First-principles data

bilayer of α-In2Se3 (fourfold side down) on α-In2Se3 (fourfold side up) midway between AcBbA BcCaB and AcBbA CaAbC stacking, anion sites in capitals, lowest plane first, at a biaxial strain of -1% by LDA (remark: not checked against measurements; a layer's own planes slip at some shifts, so it may keep its form only by symmetry) → energy difference from the AcBbA BcCaB-stacked bilayer 19.85 meV per unit cell, interlayer distance between facing atomic planes 3.061 Å